When the (001) surface of Ir (film 11.5 angstroms in thickness) is calculated with PBEsol, the electronic DOS in a window of about ±0.2 eV centered on the Fermi energy is 0.936 states/eV per atom.
When the (100) surface of Cs2FI (P4/mbm, no. 127) (film 4.4 angstroms in thickness) is calculated with HSE06, the computed electronic band gap is 3.27 eV.
When a freestanding sheet of ordered W0.5Mo0.5S0.5Se1.5 (Cm, no. 8) (layer number N = 1) is calculated with r²SCAN+D3(BJ), the hole effective mass mh* harmonically averaged over directions is 0.509 m0.
When a neutral O vacancy (site 3 of 3) in HfSn3O8 (C2/m) (36-atom cell, from the pure elements) is calculated with PBE (remark: doubtful: it includes the strain energy of another functional's geometry), the ΔEf is 3.57 eV.